{"compound": "Cs2KIrH6", "space_group": "Fm-3m", "method": "r²SCAN", "calculated bandgap energy [eV]": 3.01}
{"compound": "4H-silver iodide", "space_group": "P63mc", "method": "HISS", "calculated bandgap energy [eV]": 3.04, "measured": "AgI (phase not stated): band gap = 2.9 eV (approximate)"}
{"compound": "Hf7TiTa4Fe4", "space_group": "C2/m", "method": "GGA-PBEsol", "remark": "doubtful: it relaxed to a cell whose proportions differ from the given one's by over 8%", "calculated bandgap energy [eV]": 0.00}
{"compound": "Bi1 O6 Pb2 Ru1", "system": "slab cut parallel to the (001) plane, ~8 Å thick, indexed on the ordered crystal's axes, outermost Pb replaced by Sr", "method": "HISS", "calculated bandgap energy [eV]": 2.41}
{"compound": "Cu2 Ta1 Zn3", "space_group": "P4/mmm", "method": "HSEsol+SOC", "calculated bandgap energy [eV]": 0.00}
{"compound": "In2 Mg1 P2", "space_group": "P63/mmc", "system": "(10-10) slab, d_slab = 13.6 Å", "method": "HSE", "calculated bandgap energy [eV]": 0.00}
{"compound": "Ga1 Ni3 Pt4", "space_group": "I4/mmm", "method": "HSE", "calculated bandgap energy [eV]": 0.00}
{"compound": "Fe2Pd8Sb", "space_group": "C2/m", "system": "(100) surface, 20.0 Å film", "method": "HSE", "calculated bandgap energy [eV]": 0.00}
{"compound": "BaBi3", "space_group": "Pm-3m", "system": "(311) surface, 4.6 Å film", "method": "HSE", "calculated bandgap energy [eV]": 0.00}
{"compound": "CdHg2Zn2Te5", "space_group": "I-4m2", "system": "(100) surface, 8.9 Å film", "method": "HSE", "calculated bandgap energy [eV]": 1.67}
{"compound": "YCu2Zn", "space_group": "Pnma", "system": "(100) surface, 6.8 Å film", "method": "r²SCAN+SOC", "calculated bandgap energy [eV]": 0.00}
{"compound": "As3 Mo1 P1 Ta3", "space_group": "Cm", "system": "(010) slab, d_slab = 6.7 Å", "method": "r²SCAN", "calculated bandgap energy [eV]": 0.00}